Simulation summary

formula & space group & theory & result \\
\hline
TiO(SeO4) & C2/c & r2SCAN shifted to the HSE06 gap & index of refraction at 589 nm along a principal axis tilted 28° from a 1.92; refractive index along the b axis at 589 nm 2.03; refractive index (589 nm, 29° from c) 2.14 \\
AlSnV4 & Cmmm, No. 65 & DFT (r2SCAN) & σ_abs/V for a small spherical nanoparticle in water at λ = 400–700 nm 8.5 μm²/μm³; σ_abs/V for a small spherical nanoparticle in water at λ = 700–1350 nm 2.5 μm²/μm³ \\
K2UTe2Se & C2/m & r2SCAN+rVV10 & Fermi-level density of states 0.17 per eV per atom \\
As4GeSr4 & P42/nmc, No. 137 & r2SCAN+rVV10 & dE_g/dP -28.9 meV/GPa; calculated hydrostatic deformation potential of the gap (dE_g/dlnV) 1.35 eV; calculated aV (lowest direct gap) 1.35 eV; K 46.5 GPa \\
Ag2IrLa3 & Cmmm, No. 65 & DFT (r2SCAN) & σ_abs/V for a small spherical nanoparticle in water at λ = 400–700 nm 19 μm²/μm³; σ_abs/V for a small spherical nanoparticle in water at λ = 700–1350 nm 7.4 μm²/μm³ \\
CuScZn4 & Pmma, No. 51 & DFT (r2SCAN) & number of electrons in occupied 3d states per Sc atom 2.2; Sc 3d-band center vs. EF (occupied states) -1.63 eV; number of electrons in occupied 3d states per Cu atom 9.8; Cu 3d-band center vs. EF (occupied states) -3.59 eV; number of electrons in occupied 3d states per Zn atom 10; Zn 3d-band center vs. EF (occupied states) -7.44 eV \\
BiTaTe2 & P1, No. 1 & r2SCAN+rVV10 & formation energy -0.24 eV atom⁻¹ \\
YB & R-3m & r2SCAN+rVV10 & real relative permittivity (n² − k²) at 633 nm -2.3; imaginary part of the dielectric constant at a wavelength of 633 nm 10 \\
Ca3LaIr2 & C2/m & DFT (r2SCAN) & Drude plasma frequency 2.33 eV; vF,rms 3.17 ×10⁵ m/s; ρ0 × λ 31.7 ×10⁻¹⁶ Ω m²; lowest plasma frequency ωp 2.14 eV; maximum plasma frequency 2.64 eV; electrical resistivity times electron mean free path (ρ·λ) for transport along the best axis 26.8 ×10⁻¹⁶ Ω m² \\
Na2PdCr2O8 & P-1 & hybrid DFT (HSE06) & calculated electronic band gap 2.47 eV \\
BiS3Sb & C2/m, No. 12 & r2SCAN+rVV10 & average QTAIM atomic volume of Bi 22.6 Å³; average QTAIM atomic volume of Sb 22.5 Å³; average QTAIM atomic volume of S 27.5 Å³ \\
LaRuIn & C2/m & DFT (r2SCAN) & real relative permittivity (n² − k²) at 633 nm 4.4; imaginary part of the dielectric constant at a wavelength of 633 nm 18 \\